Calculations on Cu2SiSe3 (Imm2, orthorhombic) (at 1 GPa) with PET-OMat-S (machine-learned potential) yield a volume of 21.0 Å³ per atom.

Calculations on HfPt3S3Se5 (Pm) with r2SCANh yield a calculated band gap of 0.85 eV.

Calculations on Nb2CuC (R-3m, rhombohedral) with r²SCAN yield a density of 7.816 g/cm³, a mean distance to the nearest neighbour of 2.318 Å, a lattice constant a of 3.129 Å, a lattice constant c of 19.64 Å and a mean distance from the Cu site to its 12 nearest neighbours of 2.933 Å.

Calculations on InO (I4/mmm) with PBEsol yield a calculated band gap of 0.59 eV.

Calculations on HfSe3 (P21/m, monoclinic) (-0.5% biaxial strain in the (001) plane) with HISS yield a calculated smallest direct gap of 1.574 eV.

Calculations on SrAu2SiSSe3 (P1) with PBEsol yield a formation energy of -0.70 eV per atom.

Calculations on In3AlSb2As2 (C2, monoclinic) with LDA yield a volume of 29.0 Å³ per atom.

With HSE06, we obtain for CaIrRh (Imma) (on the lattice of SrIrRh) a calculated band gap of 0.00 eV.

Calculations on HgIn2Te4 (P-42m, tetragonal) with RPA@r2SCAN yield a formation energy of -0.35 eV per atom.

Calculations on NbPd2Al (P4/mmm, tetragonal) with r²SCAN yield a resistivity from phonons at 300 K (in the basal plane) of 14.39 μΩ cm, a resistivity from phonons at 300 K (along c) of 20.01 μΩ cm, an electron-phonon coupling constant λ of 0.455 and an electrons' mean free path at 300 K of 7.380 nm.

Calculations on YPdAg4 (F-43m, cubic) with MACE-MPA-0 (machine-learned potential) yield a formation energy of -0.22 eV per atom.

Calculations on ordered In0.75Al0.25Sb (Amm2, orthorhombic) with PBEsol yield a lowest optical phonon at the zone centre (negative if imaginary) of 30.06 cm⁻¹, a mean lattice thermal conductivity at 300 K of 9.396 W/(m K) and a mean lattice thermal conductivity at 300 K with a single isotope of each element of 9.444 W/(m K).